{"formula": "amorphous InGaZnO4 cooled from the melt at 270 K/ps", "case": "O atom (neighbours Ga at 1.84 Å (which has 4 O), Ga at 1.91 Å (4 O), Ga at 1.96 Å (4 O)), quenched sample no. 3, free of defects", "xc": "HSE06 ΔSCF on r²SCAN geometries", "remark": "not checked against measurements; a learned potential made the glass", "oxygen 1s core-level binding energy minus its mean value in the film without defects [eV]": 1.21}
{"formula": "dried amorphous SiO2 surface with strained, exposed Si and a free OH density of 1.4 nm⁻²", "case": "O atom (in C2F3O2; bonded to C, and to Si of the surface) of reacted CF3COOH (split into C2F3O2 (on Si) and H (on O)), θ = 0.69 nm⁻²", "xc": "r²SCAN ΔSCF on r²SCAN+rVV10 geometries", "remark": "not checked against measurements; one small patch, and a learned potential made the glass; the surface is metastable, as it has a lower form; other products may be lower", "O 1s binding energy shift relative to O bonded to C in gas-phase CF3COOH [eV]": 0.34, "initial-state component of the O 1s binding energy shift with respect to O bound to C in gaseous CF3COOH [eV]": 1.37, "O 1s BE shift due to final-state effects, referenced to O bound to C in CF3COOH vapor [eV]": -1.03}